First-principles data

[PBEsol] a single W adatom on one layer of pseudomorphic W on Ru(0001) (remark: not checked against measurements; the added element's arrangement is assumed): ΔE_hop, easy direction = 0.281 eV